First-principles data

With r²SCAN, we obtain for AuCo₄Zr in F-43m a density of states N(E) averaged over approximately EF ± 0.4 eV of 0.992 states/eV per atom, a spin polarization P close to the Fermi level of -55.74 % and a maximum site-projected spin moment of 1.820 μ_B.
With PBEsol, we obtain for Y2Sc2Sb3Te in Cmmm a density of states N(E) averaged over approximately EF ± 0.4 eV of 0.344 states/eV per atom and a ΔE_mix vs. Cmmm Sc₄Sb₃Te and Cmmm Y₄Sb₃Te of 33.68 meV atom⁻¹.
With r2SCAN+SOC, we obtain for a Ta_Y center in B₄Y in P4/mbm (1 out of 8) a density of states N(E) averaged over approximately EF ± 0.4 eV of 0.126 states/eV per atom.
With SOGGA, we obtain for a Ga_Zn center (12-fold site) in Mg₇YZn₅ in C2 (1 out of 10) a density of states N(E) averaged over approximately EF ± 0.4 eV of 0.314 states/eV per atom.
Calculations on Pb substituting for Bi in AmBi in R-3m (1 in 14) with BEEF-vdW yield a density of states N(E) averaged over approximately EF ± 0.4 eV of 1.994 states/eV per atom, a total magnetization of the cell of 0.000 μ_B and a maximum site-projected spin moment of 6.589 μ_B.
Calculations on a Cᵢ (q = 0) center in La₄Pt in I4/m (25 atoms per supercell) with HISS yield a density of states N(E) averaged over approximately EF ± 0.4 eV of 0.932 states/eV per atom.
Calculations on MAX-phase CGaV₂ with r2SCAN+D3(BJ) yield a density of states N(E) averaged over approximately EF ± 0.4 eV of 0.550 states/eV per atom.
Calculations on a Mg_Ti center in L12 Pt₃Ti (1 out of 8) with r²SCAN (remark: doubtful) yield a density of states N(E) averaged over approximately EF ± 0.4 eV of 0.397 states/eV per atom.